{"formula": "SiO2(101) (α-cristobalite, 4.9 single silanols/nm²)", "case": "reaction O-AlMe2* + AcOH → O-AlMe(OAc)* + CH4 (co-reactant's ligand exchange; following O-H* + AlMe3 → O-AlMe2* + CH4; the grafted Al is bonded to one O and one OH of the surface), A_cell = 1.63 nm²", "xc": "r2SCAN+rVV10", "remark": "this method missed its lab check on barriers", "activation barrier (from the adsorbed state) [eV]": 0.34, "transition-state energy (relative to the separated reactants) [eV]": -0.68, "reverse barrier (from the adsorbed products) [eV]": 1.54}
{"formula": "Si(111) with one H bonded to every outermost Si atom", "case": "etch step OH(g) → OH (on its neighbour Si and a further Si), with the surface's Si-Si parted (the first reaction of OH• near the Si-Si back bond of (*Si)2Si(OH)2; once the site has reacted with 1 H2O), 1.15 nm² slab cell", "xc": "RPBE//r2SCAN+rVV10", "remark": "r2SCAN+rVV10 missed its lab check on barriers; a barrierless path may exist; a lower path may exist; another bond may react more easily; its electronic state is in doubt; semilocal DFT tends to lower or remove radicals' barriers", "activation barrier (from the start of the path) [eV]": 0.51, "transition-state energy (relative to the separated reactants) [eV]": -1.28, "reverse barrier (from an intermediate) [eV]": -0.01, "overall barrier (largest rise from any state to a later one) [eV]": 0.58}
{"formula": "Ge(100)-2×1 with the dangling bond of every dimer atom saturated by one H", "case": "etch step (*Ge)2(*GeH)GeBr + HCl(g) → (*Ge)2GeBrCl + *GeH2 (HCl breaking the Ge-Ge dimer bond), A_cell = 1.28 nm²", "xc": "RPBE//r2SCAN+rVV10", "remark": "r2SCAN+rVV10 missed its lab check on barriers; a lower path may exist", "activation barrier (from the adsorbed state) [eV]": 1.69, "transition-state energy (relative to the separated reactants) [eV]": 1.70, "reverse barrier [eV]": 0.93}
{"formula": "β-Si3N4(0001) (OH: 6.0 nm⁻², NH: 6.0 nm⁻²)", "case": "etch step (*N)2(*NH)Si(OH) + HF(g) + NH3(g) → (*N)2SiF(OH)···*NH2 + NH3(g) (HF adding across the Si-N back bond (to *NH), with NH3 as the proton's relay), A_cell = 1.50 nm²", "xc": "r2SCAN+rVV10", "remark": "this method missed its lab check on barriers; a higher saddle may lie on the way; a lower path may exist; a proton is already shared or passed in the adsorbed state; the saddle covers only a later part of the step; the surface is metastable, as it has a lower form", "activation barrier (from the adsorbed state) [eV]": 1.60, "overall barrier (largest rise from any state to a later one, desorption included) [eV]": 1.90}
{"formula": "hydroxylated Al2O3(0001) of the α phase, with 15.3 bridging OH groups per nm²", "case": "reaction O-H* + AlHMe2 → O-AlMe2* + H2 (first ligand exchange), A_cell = 1.37 nm²", "xc": "RPBE//r2SCAN+rVV10", "remark": "r2SCAN+rVV10 missed its lab check on barriers; a higher saddle may lie on the way; other bonds change too", "activation barrier (from the adsorbed state) [eV]": 0.43, "transition-state energy (relative to the separated reactants) [eV]": -0.29, "reverse barrier (from the adsorbed products) [eV]": 0.80}